1. cubic Laves phase Mg2La: GGA-PBE near-Fermi-level density of states (DOS, window half-width ≈ 0.2 eV) 0.954 states/eV per atom
2. FeB-type TiSi: SCAN near-Fermi-level density of states (DOS, window half-width ≈ 0.2 eV) 0.254 states/eV per atom
3. PdS in P63mc, hexagonal: GGA-PBEsol near-Fermi-level density of states (DOS, window half-width ≈ 0.2 eV) 0.904 states/eV per atom, mean Fermi velocity ⟨vF⟩ 4.204 10⁵ m/s
4. TiMoN in I41md, tetragonal: SCAN near-Fermi-level density of states (DOS, window half-width ≈ 0.2 eV) 0.769 states/eV per atom
5. CdSbSnBr in Pmmn: RPBE near-Fermi-level density of states (DOS, window half-width ≈ 0.2 eV) 0.263 states/eV per atom
6. Nb2Mo2S5Se3, sheet, under an in-plane biaxial strain of +2%: revPBE near-Fermi-level density of states (DOS, window half-width ≈ 0.2 eV) 0.522 states/eV per atom
7. CsCl-type RuSi in Pm-3m, cubic: WC (remark: doubtful) near-Fermi-level density of states (DOS, window half-width ≈ 0.2 eV) 0.116 states/eV per atom
8. D022 TiAl3, external pressure of 6 GPa: GGA-PBE near-Fermi-level density of states (DOS, window half-width ≈ 0.2 eV) 0.413 states/eV per atom, mean Fermi velocity ⟨vF⟩ 4.750 10⁵ m/s
9. TaN in P-6m2, hexagonal, lattice parameters set to VN values: GGA-PBE near-Fermi-level density of states (DOS, window half-width ≈ 0.2 eV) 0.078 states/eV per atom, Hill shear modulus 400.8 GPa, E_VRH 1039 GPa, C11 1234 GPa, C12 661.9 GPa, C13 554.3 GPa [measured: unstrained TaN (hexagonal): Young's modulus 590 GPa]
10. In3Ga in Cmmm, orthorhombic, -4.5% (100) biaxial strain, out-of-plane dimension fixed: r²SCAN near-Fermi-level density of states (DOS, window half-width ≈ 0.2 eV) 0.380 states/eV per atom, avg. in-plane stress (+ = tension) -6.180 GPa
11. ZrCuSi2 in P4/nmm, tetragonal, (001)-plane biaxial strain: -3%: GGA-PBE near-Fermi-level density of states (DOS, window half-width ≈ 0.2 eV) 0.368 states/eV per atom, strain-induced change in total energy 21.07 meV atom⁻¹, avg. in-plane stress (+ = tension) -7.427 GPa
12. TiSnS4 in C2/m, monoclinic, lattice parameters set to HfSnS4 values: GGA-PBEsol near-Fermi-level density of states (DOS, window half-width ≈ 0.2 eV) 0.191 states/eV per atom
13. Ru2CoCu in Pmmm: r²SCAN (remark: doubtful) near-Fermi-level density of states (DOS, window half-width ≈ 0.2 eV) 1.283 states/eV per atom, mean Fermi velocity ⟨vF⟩ 3.224 10⁵ m/s
14. 1T-TiSe2, (0001)-plane biaxial strain: -2.4%: PBE+D3(BJ) near-Fermi-level density of states (DOS, window half-width ≈ 0.2 eV) 0.334 states/eV per atom, mean Fermi velocity ⟨vF⟩ 4.641 10⁵ m/s, strain-induced change in total energy 10.71 meV atom⁻¹, avg. in-plane stress (+ = tension) -3.382 GPa
15. CoNiIn in P3m1, trigonal, (0001)-plane biaxial strain: +2%: GGA-PBE near-Fermi-level density of states (DOS, window half-width ≈ 0.2 eV) 0.998 states/eV per atom, spin polarization around the Fermi energy -47.81 %, largest single-site spin moment (m_max) 1.100 μ_B
16. AgPdSi2 in Cmcm: GGA-PBE near-Fermi-level density of states (DOS, window half-width ≈ 0.2 eV) 0.382 states/eV per atom
17. HfTaNb2Si4 in Pmmm, orthorhombic: GGA-PBE near-Fermi-level density of states (DOS, window half-width ≈ 0.2 eV) 0.465 states/eV per atom
18. PtPd2NiSi4 in Pm, monoclinic, +2% (010) biaxial strain, out-of-plane dimension fixed: BLYP near-Fermi-level density of states (DOS, window half-width ≈ 0.2 eV) 0.286 states/eV per atom
19. Ga2S2Te in I4/mmm, tetragonal: PBE+D3 near-Fermi-level density of states (DOS, window half-width ≈ 0.2 eV) 0.650 states/eV per atom
20. bcc Fe in Im-3m, -3% biaxial strain in the (001) plane: GGA-PBE near-Fermi-level density of states (DOS, window half-width ≈ 0.2 eV) 0.977 states/eV per atom, mean Fermi velocity ⟨vF⟩ 3.951 10⁵ m/s, spin polarization around the Fermi energy 43.66 %, largest single-site spin moment (m_max) 2.140 μ_B, strain-induced change in total energy 19.74 meV atom⁻¹, avg. in-plane stress (+ = tension) -8.473 GPa [measured: unstrained Fe (Im-3m): ordered moment 2.2 μB (for Fe, polarized neutron diffraction)]
21. HoCoCd2Ga3 in P-4m2, tetragonal, +3% (001) biaxial strain, out-of-plane dimension fixed: GGA-PBE near-Fermi-level density of states (DOS, window half-width ≈ 0.2 eV) 0.845 states/eV per atom, spin polarization around the Fermi energy -36.67 %, largest single-site spin moment (m_max) 3.551 μ_B, strain-induced change in total energy 15.44 meV atom⁻¹, avg. in-plane stress (+ = tension) 3.987 GPa
22. Sb2TiAlO6 in I4/m, tetragonal, external pressure of 12 GPa: GGA-PBE near-Fermi-level density of states (DOS, window half-width ≈ 0.2 eV) 0.298 states/eV per atom
23. NbMoS3Se in P3m1, trigonal: PBE+D3(BJ) near-Fermi-level density of states (DOS, window half-width ≈ 0.2 eV) 0.453 states/eV per atom
24. WSeTe, sheet: GGA-PBE near-Fermi-level density of states (DOS, window half-width ≈ 0.2 eV) 0.255 states/eV per atom
25. ReMoTe4, sheet: rev-vdW-DF2 near-Fermi-level density of states (DOS, window half-width ≈ 0.2 eV) 0.434 states/eV per atom
26. beta-Sn, +2% (001) biaxial strain, out-of-plane dimension fixed: PBE+D3 near-Fermi-level density of states (DOS, window half-width ≈ 0.2 eV) 0.492 states/eV per atom, mean Fermi velocity ⟨vF⟩ 12.54 10⁵ m/s
27. NbSi3C2Ge2 in Amm2, at 2.5 GPa: GFN1-xTB (tight binding) (remark: doubtful: it relaxed to a cell whose proportions differ from the given one's by over 8%) near-Fermi-level density of states (DOS, window half-width ≈ 0.2 eV) 0.999 states/eV per atom
28. face-centered cubic Cu: WC near-Fermi-level density of states (DOS, window half-width ≈ 0.2 eV) 0.307 states/eV per atom, mean Fermi velocity ⟨vF⟩ 10.77 10⁵ m/s
29. TiWCu3Ni3 in Pmm2, orthorhombic: DFT-LDA near-Fermi-level density of states (DOS, window half-width ≈ 0.2 eV) 0.861 states/eV per atom
30. WTiSi2 in Imm2, orthorhombic, uniaxial strain ε = +0.5% along [001]: GGA-PBEsol near-Fermi-level density of states (DOS, window half-width ≈ 0.2 eV) 0.368 states/eV per atom, mean Fermi velocity ⟨vF⟩ 5.124 10⁵ m/s, strain-induced change in total energy 0.163 meV atom⁻¹, stress along the uniaxial loading direction (positive for tension) 0.865 GPa
31. Au in Fm-3m, cubic, (001)-plane biaxial strain: +0.8%: GGA-PBEsol near-Fermi-level density of states (DOS, window half-width ≈ 0.2 eV) 0.284 states/eV per atom, mean Fermi velocity ⟨vF⟩ 13.36 10⁵ m/s, strain-induced change in total energy -0.001 meV atom⁻¹, avg. in-plane stress (+ = tension) 0.218 GPa
32. CdHgO2 in P4/mmm, +0.75% uniaxial strain along [100]: GGA-PBEsol near-Fermi-level density of states (DOS, window half-width ≈ 0.2 eV) 0.170 states/eV per atom, mean Fermi velocity ⟨vF⟩ 3.655 10⁵ m/s, strain-induced change in total energy 0.188 meV atom⁻¹, stress along the uniaxial loading direction (positive for tension) 0.629 GPa